sapphire (Al2O3), H_{i}–Ge_{Al} center, charge -1, C3 symmetry, atom: the defect's H, with 1 Ge and 1 Al as neighbours; DFT (r2SCAN); angle at the hydrogen atom between its bonds to Ge and Al 180 deg